{"compound": "Ca3MoO6", "space_group": "P21/c, No. 14", "method": "r²SCAN", "mass density [g/cm^3]": 4.06, "ΔE vs. competing phases [meV atom⁻¹]": 8, "energy of cohesion [eV per atom]": 5.83}
{"compound": "Cs2CaSc2S5", "space_group": "R3m", "method": "r²SCAN+rVV10", "mass density [g/cm^3]": 3.65, "ΔE vs. competing phases [meV atom⁻¹]": 61, "energy of cohesion [eV per atom]": 4.81}
{"compound": "F6GeTl2", "space_group": "Fm-3m, No. 225", "method": "r²SCAN", "mass density [g/cm^3]": 6.39, "ΔE vs. competing phases [meV atom⁻¹]": -52, "energy of cohesion [eV per atom]": 3.94}
{"compound": "GeIr", "space_group": "Cmc21, No. 36", "method": "r²SCAN", "mass density [g/cm^3]": 13.67, "ΔE vs. competing phases [meV atom⁻¹]": 57, "energy of cohesion [eV per atom]": 5.78, "D(EF) [per eV per atom]": 0.33}
{"compound": "CsRbIn2F6", "space_group": "F-43m", "method": "r²SCAN", "mass density [g/cm^3]": 4.60, "ΔE vs. competing phases [meV atom⁻¹]": 51, "energy of cohesion [eV per atom]": 3.86}
{"compound": "OV", "space_group": "C2/m, No. 12", "method": "r²SCAN", "mass density [g/cm^3]": 5.63, "energy of cohesion [eV per atom]": 5.96, "experiment": "OV (cubic, Fm-3m): cohesive energy = 6.1555 eV per atom (0 K); OV (rock-salt, Fm-3m): density = 5.758 g/cm³ (287 K)"}
{"compound": "As6Na5Ni2Sn5", "space_group": "P3m1, No. 156", "method": "r²SCAN", "mass density [g/cm^3]": 4.90, "ΔE vs. competing phases [meV atom⁻¹]": 40, "energy of cohesion [eV per atom]": 3.04, "D(EF) [per eV per atom]": 0.25}
{"compound": "Mg5Ni2O8", "space_group": "P42/mmc, No. 131", "method": "r²SCAN+U", "mass density [g/cm^3]": 4.23, "ΔE vs. competing phases [meV atom⁻¹]": -3}
{"compound": "AuSbSr2", "space_group": "Fm-3m, No. 225", "method": "GGA-PBE", "mass density [g/cm^3]": 6.61, "ΔE vs. competing phases [meV atom⁻¹]": -18, "energy of cohesion [eV per atom]": 3.18}
{"compound": "C2Hf2N5Y5", "space_group": "R-3m, No. 166", "system": "no spin", "method": "r²SCAN", "mass density [g/cm^3]": 7.55, "energy of cohesion [eV per atom]": 6.80, "D(EF) [per eV per atom]": 0.06}
{"compound": "CrLaOS2", "space_group": "Pnma, No. 62", "method": "GGA-PBE", "mass density [g/cm^3]": 5.08, "ΔE vs. competing phases [meV atom⁻¹]": 5, "energy of cohesion [eV per atom]": 5.46}
{"compound": "MnCuGe", "space_group": "P63mc", "method": "r²SCAN", "mass density [g/cm^3]": 7.20, "energy of cohesion [eV per atom]": 3.75, "D(EF) [per eV per atom]": 0.28}